First-principles data

With DFT (r2SCAN), we obtain for V5Rh6Zn intermetallic [Immm, No. 71] a formation energy from the elements of -0.44 eV atom⁻¹. With DFT (r2SCAN), we obtain for FeNi2PdN (iron nickel palladium nitride) [P4/mmm, No. 123] a formation energy from the elements of -0.12 eV atom⁻¹.